DFT results

crystal & case & functional & remark & result \\
\hline
bare copper(110) & reaction MoO2Cl2 → MoO2Cl* + Cl* at a full inhibitor layer of (dimethylamino)trimethylsilane (bound by SiMe3(NMe2) → SiC5H14N* + ½ H2; 1.9 per nm²), in-plane cell area 1.08 nm² & r²SCAN+rVV10 & not checked against measurements; the top may be a constrained point on the way into the layer & apparent barrier (transition state vs. separated reactants) -0.73 eV \\
amorphous HfO2 with 6.7 OH per nm² & reaction O-H* + GaMe3 → O-GaMe2* + CH4 (GaMe3 = trimethylgallium) at a full inhibitor layer of aniline (bound by aniline + OH* → C6H6N* + H2O; 4.2 per nm²), less one molecule per cell,, 1.19 nm² cell & optB88-vdW//r²SCAN+rVV10 & not checked against measurements; one patch of a glass that a learned potential made & apparent barrier (transition state vs. separated reactants) -0.20 eV; barrier height measured from the adsorbed state 0.61 eV; shift of the transition-state energy by the inhibitor, inhibited less uninhibited surface, each at its best site 0.31 eV; reaction energy to the adsorbed products, relative to the separated reactants -2.05 eV; overall reaction energy, separated reactants to separated products -1.84 eV \\
amorphous Al2O3 with 7.2 OH per nm² & reaction O-H* + InCp → O-In* + CpH (InCp = (cyclopentadienyl)indium) at a full inhibitor layer of (dimethylamino)trimethylsilane (bound by SiMe3(NMe2) + H* → SiC3H9* + C2H7N; 2.7 per nm²), less one molecule per cell,, 1.11 nm² cell & ωB97M-V//r²SCAN+rVV10 & not checked against measurements; one patch of a glass that a learned potential made; the slab has a lower form & apparent barrier (transition state vs. separated reactants) 0.05 eV; barrier height measured from the adsorbed state 1.04 eV; shift of the transition-state energy by the inhibitor, inhibited less uninhibited surface, each at its best site -0.01 eV; reaction energy to the adsorbed products, relative to the separated reactants -1.29 eV; overall reaction energy, separated reactants to separated products -0.62 eV \\
amorphous MoO$_3$ with 4.1 OH/nm² (model of the native oxide on Mo) & reaction Ru(EtCp)2 → C14H17Ru* + H* (by C-H scission; Ru(EtCp)2 = bis(ethylcyclopentadienyl)ruthenium) at a full inhibitor layer of aniline (bound by aniline + OH* → C6H6N* + H2O; 2.7 per nm²), in-plane cell area 1.46 nm² & r²SCAN+rVV10 & not checked against measurements; from a constrained structure, not a true saddle; one patch of a glass that a learned potential made & apparent barrier (transition state vs. separated reactants) 0.31 eV; barrier height measured from the adsorbed state 1.24 eV; shift of the transition-state energy by the inhibitor, inhibited less uninhibited surface, each at its best site 0.25 eV \\
bare ruthenium(0001) & reaction Ru(EtCp)2 → C14H17Ru* + H* (by C-H scission; Ru(EtCp)2 = bis(ethylcyclopentadienyl)ruthenium) at a full inhibitor layer of butyltrihydroxysilane (bound by Si(nBu)(OH)3 → SiC4H11O3* + ½ H2; 5.1 per nm²), in-plane cell area 1.57 nm² & rev-vdW-DF2//r²SCAN+rVV10 & not checked against measurements; from a constrained structure, not a true saddle & apparent barrier (transition state vs. separated reactants) 4.71 eV; barrier height measured from the adsorbed state 5.31 eV; shift of the transition-state energy by the inhibitor, inhibited less uninhibited surface, each at its best site 6.54 eV \\
bare tungsten(110) & reaction Mo(MeCp)(CO)2(NO) → O* + C8H7MoNO2* (Mo(MeCp)(CO)2(NO) = dicarbonyl(methylcyclopentadienyl)(nitrosyl)molybdenum) at a full inhibitor layer of butanethiol (bound by BuSH → C4H9S* + ½ H2; 6.1 per nm²), in-plane cell area 1.48 nm² & rev-vdW-DF2//r²SCAN+rVV10 & not checked against measurements; a structure isn't fully relaxed; from a constrained structure, not a true saddle; the inhibitors move aside, over an unknown barrier & apparent barrier (transition state vs. separated reactants) 4.88 eV; barrier height measured from the adsorbed state 5.25 eV \\
bare TiN(100) & reaction NiCp2 → Ni(C5H5)* + C5H5* (NiCp2 = bis(cyclopentadienyl)nickel) at a full inhibitor layer of butanethiol (bound by BuSH → C4H9S* + ½ H2; 5.6 per nm²), less one molecule per cell,, 1.78 nm² cell & optB88-vdW//r²SCAN+rVV10 & not checked against measurements; from a constrained structure, not a true saddle; the inhibitors move aside, over an unknown barrier; the reference layer relaxed to a lower form & apparent barrier (transition state vs. separated reactants) 3.61 eV; barrier height measured from the adsorbed state 4.26 eV; shift of the transition-state energy by the inhibitor, inhibited less uninhibited surface, each at its best site 5.34 eV \\
bare molybdenum(110) & reaction MoF6 → MoF5* + F* at a full inhibitor layer of butanethiol (bound by BuSH → C4H9S* + ½ H2; 5.9 per nm²), in-plane cell area 1.54 nm² & optB88-vdW//r²SCAN+rVV10 & not checked against measurements; the inhibitors move aside, over an unknown barrier; the top may be a constrained point on the way into the layer & apparent barrier (transition state vs. separated reactants) 0.21 eV; shift of the transition-state energy by the inhibitor, inhibited less uninhibited surface, each at its best site 2.96 eV \\
hydroxylated (0001) surface of wurtzite ZnO with 5.6 bridging OH groups per nm² & reaction O-H* + Ru(EtCp)2 → O-Ru(EtCp)* + EtCpH (Ru(EtCp)2 = bis(ethylcyclopentadienyl)ruthenium) at a full inhibitor layer of aniline (bound by aniline + OH* → C6H6N* + H2O; 4.9 per nm²), in-plane cell area 1.44 nm² & r²SCAN+rVV10 & not checked against measurements; from a constrained structure, not a true saddle; the polar slab has an unscreened field & apparent barrier (transition state vs. separated reactants) 9.12 eV; barrier height measured from the adsorbed state 9.90 eV; shift of the transition-state energy by the inhibitor, inhibited less uninhibited surface, each at its best site 8.37 eV \\
W native oxide, modeled as a-WO$_3$ with 4.1 OH/nm² & reaction O-H* + HfCl4 → O-HfCl3* + HCl at a full inhibitor layer of 3-hexyne (bound by hexyne + H* → C6H11*; 2.7 per nm²), in-plane cell area 1.46 nm² & rev-vdW-DF2//r²SCAN+rVV10 & not checked against measurements; from a constrained structure, not a true saddle; one patch of a glass that a learned potential made; the products lie above the transition state & apparent barrier (transition state vs. separated reactants) 0.76 eV; shift of the transition-state energy by the inhibitor, inhibited less uninhibited surface, each at its best site 1.37 eV \\
bare TaN(100), cubic phase, distorted & reaction HfCp2Cl2 → Hf(C5H5)2Cl* + Cl* (HfCp2Cl2 = dichlorobis(cyclopentadienyl)hafnium), in-plane cell area 1.54 nm² & r²SCAN+rVV10 & this method missed its lab check on barriers; a structure isn't fully relaxed; the ideal slab's distortion is peculiar to this cell & apparent barrier (transition state vs. separated reactants) -2.37 eV \\
amorphous SiO$_2$ film surface with an areal OH density of 4.1/nm² & reaction O-H* + HfCl4 → O-HfCl3* + HCl at a full inhibitor layer of phenol (bound by phenol + OH* → C6H5O* + H2O; 4.1 per nm²), less one molecule per cell,, in-plane cell area 1.45 nm² & rev-vdW-DF2//r²SCAN+rVV10 & not checked against measurements; one patch of a glass that a learned potential made; the slab has a lower form & apparent barrier (transition state vs. separated reactants) 0.90 eV; barrier height measured from the adsorbed state 1.42 eV; shift of the transition-state energy by the inhibitor, inhibited less uninhibited surface, each at its best site 1.36 eV; reaction energy to the adsorbed products, relative to the separated reactants 0.37 eV; overall reaction energy, separated reactants to separated products 0.31 eV \\
monoclinic ZrO$_2$($\bar{1}$11), hydroxylated (4.5 bridging OH per nm²) & reaction MoCl5 → MoCl4* + Cl* at a full inhibitor layer of acetylacetone (enol) (bound by Hacac + OH* → C5H7O2* + H2O; 3.0 per nm²), in-plane cell area 1.33 nm² & r²SCAN+rVV10 & not checked against measurements; the inhibitors move aside, over an unknown barrier; the top may be a constrained point on the way into the layer & apparent barrier (transition state vs. separated reactants) 0.93 eV; shift of the transition-state energy by the inhibitor, inhibited less uninhibited surface, each at its best site 3.86 eV \\
bare platinum(111) & reaction [C2H3O2]* + Ru(tmm)(CO)3 → [C2H3O2]Ru(tmm)(CO)2* + CO (Ru(tmm)(CO)3 = tricarbonyl(trimethylenemethane)ruthenium) at a full inhibitor layer of acetic acid (bound by AcOH → C2H3O2* + ½ H2; 7.2 per nm²), in-plane cell area 1.67 nm² & r²SCAN+rVV10 & not checked against measurements; an unconfirmed saddle & apparent barrier (transition state vs. separated reactants) 1.73 eV; barrier height measured from the adsorbed state 2.11 eV \\
native cobalt oxide, modelled as wurtzite CoO(0001) with 5.7 bridging OH/nm² & reaction Ru(tmm)(CO)3 → C7H5O3Ru* + H* (by C-H scission, and then H2O leaves to the gas; Ru(tmm)(CO)3 = tricarbonyl(trimethylenemethane)ruthenium) at a full inhibitor layer of (dimethylamino)trimethylsilane (bound by SiMe3(NMe2) + H* → SiC3H9* + C2H7N; 2.8 per nm²), less one molecule per cell,, in-plane cell area 1.40 nm² & optB88-vdW//r²SCAN+rVV10 & not checked against measurements; this method nearly closes the oxide's gap & apparent barrier (transition state vs. separated reactants) 0.32 eV; barrier height measured from the adsorbed state 1.28 eV; shift of the transition-state energy by the inhibitor, inhibited less uninhibited surface, each at its best site 0.12 eV; reaction energy to the adsorbed products, relative to the separated reactants -0.22 eV; overall reaction energy, separated reactants to separated products 0.50 eV \\
β-Si3N4(0001) with 6.0 OH and 6.0 NH per nm², carrying the product of O-H* + Ru(EtCp)(dmpd) → O-Ru(EtCp)* + Hdmpd & reaction Ru(EtCp)* + H2 → RuH(EtCp)* + H* (with that H on an atom that held the fragment), in-plane cell area 1.50 nm² & optB88-vdW//r²SCAN+rVV10 & not checked against measurements; the reference surface relaxed to a lower form; the slab has a lower form & apparent barrier (transition state vs. separated reactants) 0.84 eV; reaction energy to the adsorbed products, relative to the separated reactants 0.19 eV \\